Calculated properties

We ran HSE06 on a Zn-on-Ga substitution (Zn_Ga) in Ga₂La₂Mg in P4/mbm, No. 127 (1 out of 12) and found that its substitution energy E_sub is 0.7 eV.
We ran PBEsol on Ta substituting for Ti (next to 4 Cu and 4 Ru) in Ti4Ru3Cu in Pmmm (1 in 16) and found that its substitution energy E_sub is 0.5 eV.
We ran r2SCAN on a Mo-on-Ta substitution (Mo_Ta) (15-fold site) in GaTa₃C in Cmcm, No. 63 (1 out of 18) and found that its substitution energy E_sub is 0.7 eV.
When P substituting for O in BaBi2O6 in P-31m (1 in 18) is calculated with r2SCAN, the substitution energy E_sub is 2.0 eV.
We ran PET-OMat-S (machine-learned potential) on a W-on-Na substitution (W_Na) (site 1 of 2) in C14 Laves phase BaNa₂ in P6₃/mmc, No. 194 (1 out of 24) and found that its substitution energy E_sub is 4.8 eV.
We ran OFR2 on a Cu-on-Hf substitution (Cu_Hf) in Hf₂Si in I4/mcm, No. 140 (1 out of 16) (remark: doubtful: it includes the strain energy of another functional's geometry) and found that its substitution energy E_sub is 2.7 eV.
When an Y-on-Lu substitution (Y_Lu) (site 3 of 4) in Lu₄Sr₃O₉ in R3, No. 146 (1 out of 8) is calculated with MACE-MPA-0 (machine-learned potential), the substitution energy E_sub is 0.3 eV.
When Pd substituting for Ni (next to 4 Fe, 4 Mn and 4 Ni) in Mn2Fe3Ni3 in P4mm (1 in 12) is calculated with r2SCAN (remark: doubtful), the substitution energy E_sub is -0.2 eV.
We ran r2SCAN+SOC on Sr substituting for La in Ca2LaAl9 in R-3m (1 in 4) (remark: doubtful: it includes the strain energy of another functional's geometry) and found that its substitution energy E_sub is 0.9 eV.
When N substituting for O in CsRbSn2O3 in R-3m (1 in 12) is calculated with r2SCAN+D3(BJ) (remark: doubtful: it includes the strain energy of another functional's geometry), the substitution energy E_sub is 4.7 eV.
We ran LDA on a Hg-on-Ga substitution (Hg_Ga) in GaCu₂Zr in Fm3̄m, No. 225 (1 out of 8) (remark: doubtful: it includes the strain energy of another functional's geometry) and found that its substitution energy E_sub is 0.3 eV.
We ran OFR2 on Sn substituting for In (site 4 of 6) in In6GaPAs6 in Imm2 (1 in 12) (remark: doubtful: it includes the strain energy of another functional's geometry) and found that its substitution energy E_sub is 1.1 eV.
When In substituting for Sn in SnSi2As4 in P-42m (1 in 4) is calculated with TM (remark: doubtful: it includes the strain energy of another functional's geometry), the substitution energy E_sub is 0.3 eV.
We ran PET-OMat-S (machine-learned potential) on a Ge-on-In substitution (Ge_In) in ordered In₀.₂₅Ga₀.₇₅N in R3m, No. 160 (1 out of 4) and found that its substitution energy E_sub is -0.8 eV.
We ran r2SCAN on a Mn-on-Ni substitution (Mn_Ni) in Ni₂Mg in Fd3̄m, No. 227 (1 out of 16) (remark: doubtful) and found that its substitution energy E_sub is 0.1 eV.
We ran PET-OMAD-S (machine-learned potential) on a Mg-on-In substitution (Mg_In) in Ga₃In₂As₄Sb in F222, No. 22 (1 out of 6) and found that its substitution energy E_sub is -0.3 eV.
We ran r2SCAN+D3(BJ) on a Cd-on-Li substitution (Cd_Li) in LiNbO3-type TaLiO₃ (1 out of 8) and found that its substitution energy E_sub is 4.3 eV.
When a Se-on-Cl substitution (Se_Cl) in Ba₃SiCl₂ in Immm, No. 71 (1 out of 10) is calculated with BEEF-vdW (remark: doubtful: it includes the strain energy of another functional's geometry), the substitution energy E_sub is 0.3 eV.
When a B-on-C substitution (B_C) (site 2 of 5) in MoTa₂Zr₂C₅ in Imm2, No. 44 (1 out of 15) is calculated with PET-MAD-S 1.6 (machine-learned potential), the substitution energy E_sub is 0.1 eV.
When a P-on-Te substitution (P_Te) (site 1 of 2) in ZnY₆Te₃S₂ in C2/m, No. 12 (1 out of 9) is calculated with r2SCAN, the substitution energy E_sub is -0.3 eV.
When a Cd-on-Mg substitution (Cd_Mg) (12-fold site) in Mg₂Ge in P4/nmm, No. 129 (1 out of 16) is calculated with PET-MAD-S 1.6 (machine-learned potential), the substitution energy E_sub is 0.5 eV.
We ran r2SCAN on a substitutional As atom (As_Fe) in ε-Fe (1 out of 36) (remark: doubtful: the cells may be in different spin or electronic states, so their differences needn't come from the stated change) and found that its substitution energy E_sub is -17.7 eV.
We ran SCAN+rVV10 on a S-on-P substitution (S_P) (9-fold site) in IrTiP in P31m, No. 157 (1 out of 9) and found that its substitution energy E_sub is 0.9 eV.
We ran PET-OMat-S (machine-learned potential) on a Ru-on-Fe substitution (Ru_Fe) (next to 4 Co and 4 Fe) in inverse Heusler CoFe₂Ge (1 out of 16) and found that its substitution energy E_sub is 1.1 eV.
When an Al-on-Ta substitution (Al_Ta) in cubic TaKO₃ (1 out of 8) is calculated with r2SCAN (remark: doubtful), the substitution energy E_sub is 5.9 eV.
We ran r2SCAN+rVV10 on a H-on-O substitution (H_O) in zircon (ZrSiO₄) (1 out of 24) and found that its substitution energy E_sub is 6.9 eV.
When a Sb-on-Sn substitution (Sb_Sn) in Sn₂Pt₄LaCa in P6̄m2, No. 187 (1 out of 8) is calculated with r2SCAN, the substitution energy E_sub is 0.1 eV.
We ran LDA on Ti substituting for In in zinc-blende InAs in F-43m (1 in 16) (remark: doubtful: it includes the strain energy of another functional's geometry) and found that its substitution energy E_sub is 0.4 eV.
When a Fe-on-Mn substitution (Fe_Mn) (site 2 of 2) in Mn₃Rb₂O₄ in P1̄, No. 2 (1 out of 12) is calculated with r2SCAN (remark: not the ground state), the substitution energy E_sub is 1.2 eV.
We ran r2SCAN+SOC on a Ge-on-Si substitution (Ge_Si) in Mg₂Si in Pnma, No. 62 (1 out of 16) (remark: doubtful: it includes the strain energy of another functional's geometry) and found that its substitution energy E_sub is -0.4 eV.
We ran LDA on an Ir-on-Pt substitution (Ir_Pt) in A15 PtTi₃ (1 out of 8) (remark: doubtful: it includes the strain energy of another functional's geometry) and found that its substitution energy E_sub is 0.4 eV.
When a Pt-on-Co substitution (Pt_Co) in Al₂CuCo₂ in R3̄m, No. 166 (1 out of 14) is calculated with PBEsol, the substitution energy E_sub is -1.1 eV.